Computed values

Formula  Space group  Case  Functional  Remark  Result
HgAl2Te4  I-4  at 1 GPa  GGA-PBEsol  -  volume 30.6 Å³/atom
CsLaS2  R-3m  +3% biaxial strain in the (0001) plane  GGA-PBEsol  -  calculated band gap 2.39 eV
TiSn3S8  R-3m  +2% uniaxial strain along [1-100], other dimensions held  r²SCAN  -  strain energy per atom 2.155 meV per atom; applied uniaxial stress (σ > 0 for tension) 1.630 GPa
HfSiC2  R3m  -  PW91  doubtful: it includes the strain energy of another functional's geometry  heat of formation -0.08 eV/atom